First-principles data

TiIr2Ga in Fm-3m / HSE06 (remark: without LO-TO splitting) / top zone-centre optical mode 252 cm^-1
As3PTe6 in Pm / HSE06+D3(BJ) / heat of formation 0.05 eV per atom
CaNi4O8 in R-3m, +1% biaxial strain in the (0001) plane / mBEEF / net magnetic moment μ 0.15 Bohr magnetons per atom
cubic manganese aluminum in No. 221 / optPBE-vdW / V/N 12.8 A^3/atom
tetragonal NaLaVO4 in No. 129 / PBEsol (remark: not the ground state) / net magnetic moment μ 0.11 Bohr magnetons per atom
monoclinic NaY2AgSe4 in No. 10, [010] axis strained uniaxially by -3% / PBEsol (remark: without LO-TO splitting) / top zone-centre optical mode 222 cm^-1
KNaCu2Se2 in P-3m1, -3% biaxial strain in the (0001) plane / LDA / energy relative to the unstrained structure 21.97 meV per atom / mean in-plane normal stress in the tension-positive convention -6.026 GPa
1T-niobium ditelluride / HSE06+D3(BJ) / DOS within ~0.4 eV of E_F 0.499 states/eV per atom
monoclinic Pb2Sn2HgS5 in No. 8 / HSE06 / minimum first-shell distance around S 2.363 Å / longest S bond length in the first coordination shell 3.154 Å
Ca2IrNiO6 in I4/m / PBEsol / net magnetic moment μ 0.19 Bohr magnetons per atom
cubic TiNH in No. 216, using the ZrNH cell parameters / SevenNet-0 (machine-learned potential) (remark: without LO-TO splitting) / top zone-centre optical mode 602 cm^-1
orthorhombic KBa2SbO5 in No. 71 / GAM / average electronic part of the relative permittivity 3.674 / direction-averaged n(0) 1.917
rhombohedral CdIn4P4Se in No. 160, +3.6% shear deformation between [1-100] and [11-20] / PBEsol / energy relative to the unstrained structure 3.341 meV per atom / shear component of the stress tensor 1.148 GPa
triclinic Ba3As3P3N8O6 in No. 1 / PBEsol (remark: doubtful: the cell isn't fully relaxed) / static relative permittivity 12.7
MgLaSn in P63/mmc / r2SCAN / heat of formation -0.67 eV per atom
orthorhombic SnGeC2 in No. 65 / SOGGA11 / static relative permittivity 12.8